Task: estimate the r²SCAN+rVV10//rev-vdW-DF2 result for the reaction AlH(N(CH3)3)* → Al(N(CH3)3)* + H* on Mo(110) (remark: the same calculation in rev-vdW-DF2 missed its lab check).
Answer: activation energy from the adsorbed reactant 0.03 eV

Task: estimate the CCSD(T)-corrected RPA+rSE//r²SCAN+rVV10 result for SiMe3(NMe2) adsorbed on amorphous SiO2 with 4.1 OH per nm² (coverage 0.69 per nm², intact) (remark: not checked against measurements; one small patch, and a learned potential made the glass; the surface is metastable, as it has a lower form).
Answer: adsorption energy, defined as E(adsorbate/surface) − E(surface) − E(free adsorbate) -0.94 eV

Q: What does DD-r²SCAN give for Ir on In's site in bixbyite In2O3 (Ia-3) (in its lowest form at each charge) (remark: not checked against measurements)?
A: The minimum principal component of the elastic dipole tensor for q = 0 (positive = expansive) is -7.7 eV, the intermediate principal elastic dipole component, charge 0 (sign convention: positive = expansive) is -5.3 eV and the maximum eigenvalue of the elastic dipole tensor Pij for q = 0 (positive = expansive) is -5.3 eV.

Q: What does ωB97M-V//ωB97X-D3(BJ) give for gaseous HfH3⁻ (singlet, anion of: hafnium trihydride) (remark: a ground state's spin is unsure)?
A: The E(triplet) − E(singlet) is 0.06 eV.

Task: estimate the HSE06 on r²SCAN geometries result for an O atom (bonded to 2 Ga and 1 Zn; 3.03 Å from the defect) at interstitial H (charge -1; as a hydroxyl; nearest metals Zn at 2.6 Å, Zn at 2.6 Å, Zn at 2.6 Å, Zn at 2.7 Å and Zn at 2.7 Å) in amorphous gallium-zinc oxide (2:1 Ga:Zn) (remark: such values missed their lab check; a learned potential made the glass; metals trap two of the electrons, and in HSE06 such forms are almost never as stable as charge +1; includes a lasting rearrangement of the glass; the sign means little, as η is near 1).
Answer: ¹⁷O NMR quadrupolar coupling parameter C_Q 3.91 MHz

Task: estimate the ωB97M-V/SMD//B3LYP-D4 result for the intermediate in the aqueous cleavage of the Si-Si bond of Si(SiH3)2(OH)-SiH3 (a cluster model of silicon) by HF (3 further explicit waters, etchant at 1 mol/L, associative path; at this point: adduct).
Answer: Wiberg bond index (WBI) for the Si-Si bond to the departing group 0.95, IAO-derived charge of the silicon center 0.60 e, leaving Si atom charge (IAO) 0.36 e and new-bond Si–F Wiberg index 0.36

Q: What does rev-vdW-DF2 give for the reaction CH3C(NH)NH2* → CH3C(N)NH2* + H* on Co(0001) (remark: this method missed its lab check)?
A: The activation energy from the adsorbed reactant is 0.77 eV and the transition-state energy referenced to the vapor-phase reactant is -0.76 eV.

Task: estimate the r2SCAN result for an O atom (bonded to 3 In and 1 Ga; to 2 In and 1 Ga without the defect; 3.25 Å from the defect) at an O vacancy (charge +2; the missing O was bonded to 1 In, 1 Ga and 1 Zn; nearest metals In at 2.2 Å, Zn at 2.7 Å, Ga at 2.8 Å, Zn at 3.0 Å and Zn at 3.2 Å) in InGaZnO₄ (amorphous, low density, 5.24 g/cm³) (remark: not checked against measurements; a learned potential made the glass; without the cell's charged background, about 0.2 eV higher per unit of positive charge; with the core hole its sign may differ).
Answer: O 1s binding energy shift in the initial-state approximation, relative to the O mean in the pristine film 0.94 eV and change in the atom's initial-state O 1s binding energy on introducing the defect 0.27 eV

Q: What does DD-r²SCAN give for a substitutional copper impurity at the hafnium site in ordered Hf₀.₅Zr₀.₅O₂ (Pc) (net spin 3 μB at charge +2 and 4 μB at charge +1, in a metastable form at charge +2) (remark: the same atoms are lower as another defect; may be a broken-symmetry spin state; one charge is never the lowest (negative U); the spin is unsure; the host also self-traps holes; from an extrapolated curve; such barriers missed their lab check, and real ones can be far lower)?
A: The classical barrier for hole capture at charge state +1 (configuration-coordinate diagram) is 0.03 eV and the nonradiative hole capture barrier in the Marcus approximation, charge state +1 before capture is 0.04 eV.

Task: estimate the harmonic transition-state theory on r²SCAN+rVV10//rev-vdW-DF2 result for the reaction Co(Cp)* + H* → Co* + CpH* on Al/Co-terminated CoAl(110) (remark: the same calculation in rev-vdW-DF2 missed its lab check on barriers; the energy of spin polarization is rev-vdW-DF2's; the program warned about an electronic state; may be too high, as its change with spin is borrowed; the saddle is only one stage's, and another may be higher; the barrier may be too low, as DFT didn't follow the whole path; DFT didn't follow the whole path; the slab's lower magnetic state isn't used).
Answer: lg(k_rev/s⁻¹) at 300 °C, site-normalised, unit coverages 3.0

Q: What does DD-PBE0 give for a-In-Zn-O (In:Zn = 1:3) containing an H_i defect (mean over sites) (remark: a learned potential made the glass; not checked against measurements; only 7 of 28 sites gave a value; in r2SCAN it would probably ionise first at some sites; a larger cell would probably lower r2SCAN's barrier at most sites)?
A: The minimum one-step migration barrier of H from a metal cation to a lattice oxygen, giving OH, in the -1 charge state is 1.06 eV.

Q: What does harmonic transition-state theory on optB88-vdW//rev-vdW-DF2 give for the reaction Ta(NH2)F3* + H* → Ta(NH2)F2* + HF* on N-terminated ε-TaN(10-11) (remark: the same calculation in rev-vdW-DF2 missed its lab check on barriers; freeing the products takes more than this barrier; a reactant or product has no intact minimum)?
A: The 200 °C forward rate constant per site at unit coverages, log10(k/s⁻¹) is -16.4, the 300 °C forward rate constant per site at unit coverages, log10(k/s⁻¹) is -11.2 and the 400 °C forward rate constant per site at unit coverages, log10(k/s⁻¹) is -7.5.